Ba2AlTaO6 [P4/mmm], +1% biaxial strain in the (001) plane
functional: MACE-MPA-0 (machine-learned potential)
volume per atom: 13.5 Å^3/atom